Simulation summary

InAlAsP (space group P222_1) | LC-ωPBE+SOC | calculated lowest direct bandgap 6.031 eV